First-principles data

When the neutral complex [Ru(C$_{3}$H$_{2}$O$_{4}$)(OH)(H$_{2}$O)$_{3}$] in water (octahedral, doublet, ligand bound by 2 carboxyl O; ligand, in any protonation state: malonate) is calculated with ωB97M-V/SMD//B3LYP-D4 with no outer waters, the q$_{IAO}$(Ru) is 1.32 e, the intrinsic atomic orbital charge on the malonate ligand is -1.38 e, the IAO group charge averaged over the water ligands is 0.18 e, the q$_{IAO}$(OH ligand) is -0.49 e, the highest IAO charge on any H atom is 0.443 e and the atomic spin population of ruthenium is 0.86.
We ran ωB97M-V/SMD//B3LYP-D4 with no outer waters on aqueous [Ru(HO2)(H2O)5]³⁺ (octahedral, triplet, ligand bound by 1 O, protonated at O; ligand, in any protonation state: peroxide) (remark: a structure keeps a stray imaginary mode; a ligand is largely a radical, so the oxidation state is only formal) and found that its q$_{IAO}$(Ru) is 1.50 e, its HO$_{2}$ ligand group charge from intrinsic atomic orbital analysis is 0.15 e, its IAO group charge averaged over the water ligands is 0.27 e, its highest IAO charge on any H atom is 0.473 e and its atomic spin population of ruthenium is 1.05.
We ran ωB97M-V/SMD//B3LYP-D4 with no outer waters on aqueous-phase [RuF4(H2O)2]− (spin-1/2 octahedral complex) and found that its q$_{IAO}$(Ru) is 1.50 e, its mean IAO charge of the coordinated fluorine atoms is -0.71 e, its IAO group charge averaged over the water ligands is 0.18 e, its highest IAO charge on any H atom is 0.435 e and its atomic spin population of ruthenium is 0.89.
We ran ωB97M-V/SMD//B3LYP-D4 with no outer waters on aqueous [Ru(CH2N4)(OH)(H2O)4]²⁺ (octahedral, doublet, ligand bound by 1 ring N, protonated at ring N; ligand, in any protonation state: tetrazolate) and found that its q$_{IAO}$(Ru) is 1.31 e, its intrinsic atomic orbital charge on the tetrazolate ligand is 0.30 e, its IAO group charge averaged over the water ligands is 0.20 e, its q$_{IAO}$(OH ligand) is -0.43 e, its highest IAO charge on any H atom is 0.451 e and its atomic spin population of ruthenium is 0.84.
We ran ωB97M-V/SMD//B3LYP-D4 with no outer waters on aqueous [Ru(HO2)2(H2O)4]⁺ (octahedral, doublet, ligand bound by 2 O, protonated at O ×2; ligand, in any protonation state: peroxide) and found that its q$_{IAO}$(Ru) is 1.29 e, its mean IAO partial charge per coordinated HO$_{2}$ is -0.47 e, its IAO group charge averaged over the water ligands is 0.17 e, its highest IAO charge on any H atom is 0.442 e and its atomic spin population of ruthenium is 0.83.
We ran ωB97M-V/SMD//B3LYP-D4 with no outer waters on the [RuF3(OH)2(H2O)]²⁻ dianion in the aqueous phase (spin-1/2 octahedral complex) and found that its q$_{IAO}$(Ru) is 1.41 e, its mean IAO charge of the coordinated fluorine atoms is -0.77 e, its IAO charge on the water ligand is 0.15 e, its average intrinsic atomic orbital (IAO) charge per OH ligand is -0.63 e, its highest IAO charge on any H atom is 0.432 e and its atomic spin population of ruthenium is 0.88.
When aqueous-phase [RuF(H2O)5]+ (singlet octahedral complex) is calculated with ωB97M-V/SMD//B3LYP-D4 with no outer waters, the q$_{IAO}$(Ru) is 0.96 e, the F ligand charge (IAO) is -0.76 e, the IAO group charge averaged over the water ligands is 0.16 e and the highest IAO charge on any H atom is 0.434 e.
We ran ωB97M-V/SMD//B3LYP-D4 with no outer waters on aqueous [Ru(C2H8N2)(H2O)4]²⁺ (octahedral, singlet, ligand bound by 2 amine N; ligand, in any protonation state: ethylenediamine) and found that its q$_{IAO}$(Ru) is 0.82 e, its intrinsic atomic orbital charge on the ethylenediamine ligand is 0.54 e, its IAO group charge averaged over the water ligands is 0.16 e and its highest IAO charge on any H atom is 0.434 e.
We ran ωB97M-V/SMD//B3LYP-D4 with no outer waters on aqueous [RuF(H2O)5]²⁺ (octahedral, doublet) and found that its q$_{IAO}$(Ru) is 1.47 e, its F ligand charge (IAO) is -0.62 e, its IAO group charge averaged over the water ligands is 0.23 e, its highest IAO charge on any H atom is 0.455 e and its atomic spin population of ruthenium is 0.90.
When [Ru(C$_{2}$H$_{7}$NO)$_{2}$(H$_{2}$O)$_{2}$]³⁺ in aqueous solution (octahedral, doublet, ligand bound by 2 alcohol OH and 2 amine N, protonated at coordinated alcohol O ×2; ligand, in any protonation state: ethanolamine) is calculated with ωB97M-V/SMD//B3LYP-D4 with no outer waters, the q$_{IAO}$(Ru) is 1.31 e, the mean intrinsic atomic orbital charge per ethanolamine ligand is 0.61 e, the IAO group charge averaged over the water ligands is 0.24 e, the highest IAO charge on any H atom is 0.459 e and the atomic spin population of ruthenium is 0.95.
When [Ru(C$_{3}$H$_{5}$NO$_{2}$S)(H$_{2}$O)$_{3}$]⁺(aq) (octahedral, doublet, ligand bound by 1 amine N, 1 carboxyl O and 1 thiol S; ligand, in any protonation state: L-cysteinate) is calculated with ωB97M-V/SMD//B3LYP-D4 with no outer waters, the q$_{IAO}$(Ru) is 1.05 e, the intrinsic atomic orbital charge on the L-cysteinate ligand is -0.57 e, the IAO group charge averaged over the water ligands is 0.17 e, the highest IAO charge on any H atom is 0.443 e and the atomic spin population of ruthenium is 0.79.
When aqueous-phase [RuF4(OH)(H2O)]− (spin-1 octahedral complex) is calculated with ωB97M-V/SMD//B3LYP-D4 with no outer waters, the q$_{IAO}$(Ru) is 1.83 e, the mean IAO charge of the coordinated fluorine atoms is -0.64 e, the q$_{IAO}$(OH ligand) is -0.44 e, the IAO charge on the water ligand is 0.17 e, the highest IAO charge on any H atom is 0.444 e and the atomic spin population of ruthenium is 1.66.
We ran ωB97M-V/SMD//B3LYP-D4 with no outer waters on the neutral complex [RuOF$_{4}$(H$_{2}$O)] in water (octahedral structure, 2S + 1 = 3) and found that its q$_{IAO}$(Ru) is 2.12 e, its mean IAO charge of the coordinated fluorine atoms is -0.51 e, its IAO charge on the water ligand is 0.16 e, its oxo ligand charge (IAO) is -0.24 e, its highest IAO charge on any H atom is 0.448 e and its atomic spin population of ruthenium is 1.42.
When the neutral complex [Ru(HO$_{2}$)$_{3}$(H$_{2}$O)$_{3}$] in water (octahedral, doublet, ligand bound by 3 O, protonated at O ×3; ligand, in any protonation state: peroxide) is calculated with ωB97M-V/SMD//B3LYP-D4 with no outer waters, the q$_{IAO}$(Ru) is 1.26 e, the mean IAO partial charge per coordinated HO$_{2}$ is -0.56 e, the IAO group charge averaged over the water ligands is 0.14 e, the highest IAO charge on any H atom is 0.436 e and the atomic spin population of ruthenium is 0.82.
We ran ωB97M-V/SMD//B3LYP-D4 with no outer waters on [Ru(NH$_{2}$OH)$_{2}$(H$_{2}$O)$_{4}$]³⁺ in aqueous solution (octahedral, doublet, ligand bound by 1 O on N and 1 amine N, protonated at O on N and amine N; ligand, in any protonation state: hydroxylamine) and found that its q$_{IAO}$(Ru) is 1.34 e, its mean IAO partial charge per coordinated NH$_{2}$OH is 0.39 e, its IAO group charge averaged over the water ligands is 0.22 e, its highest IAO charge on any H atom is 0.453 e and its atomic spin population of ruthenium is 0.89.
We ran ωB97M-V/SMD//B3LYP-D4 with no outer waters on aqueous [RuF2(H2O)4]⁺ (octahedral, doublet) and found that its q$_{IAO}$(Ru) is 1.47 e, its mean IAO charge of the coordinated fluorine atoms is -0.65 e, its IAO group charge averaged over the water ligands is 0.20 e, its highest IAO charge on any H atom is 0.449 e and its atomic spin population of ruthenium is 0.89.